Task: estimate the r2SCAN result for CaYMgGa in F-43m.
Answer: interband contribution to ε2 at 3 eV 11 and interband contribution to ε2 at 5 eV 4.5

Q: What does r2SCAN shifted to the HSE06 gap + spin-orbit coupling give for bismuth gold selenide (BiAuSe₂) in R3̄m, #166?
A: The refractive index at 589 nm (E ⊥ c) is 4.07 and the nc(589 nm) is 4.35.